Computed values

Crystal  Symmetry  System  Theory  Change in net magnetic moment per vacancy [Bohr magnetons]
alpha-lithium gallium oxide  -  neutral V_O center  r2SCAN meta-GGA  0.00
Ca4SiTe2  I-42d  neutral V_Te center  r2SCAN meta-GGA  0.00
K2BiSbTe4  R-3m  neutral V_Sb center  r²SCAN+rVV10  1
CdZn2I5  C2/m  neutral V_Cd center  r²SCAN+rVV10  0.00
CaGaN  P4/nmm  neutral V_N center  r2SCAN meta-GGA  0.00
Si3O4  C2  neutral Si vacancy  r2SCAN meta-GGA  0.00
LaYCu6Ga4Rh4O24  P2/m  neutral Cu vacancy  r2SCAN meta-GGA  2.91
Mn2Sc3AlO8  P21/m  neutral V_O center  r²SCAN+U  0.00
Ac3MnSi5  P-62m  neutral V_Mn center  r2SCAN meta-GGA  -3.13
MgAl2SnO6  R3  neutral V_O center  r2SCAN meta-GGA  0.00
CdBeTe2  I-42d  neutral V_Be center  r2SCAN meta-GGA  0.00
InZr3N5  Cmcm  neutral V_N center  r2SCAN meta-GGA  0.00